Task: estimate the DFT (PBEsol) result for the clinoenstatite-type MgGeO$_{3}$ (001) surface (10.2 Å film).
Answer: EA 3.88 eV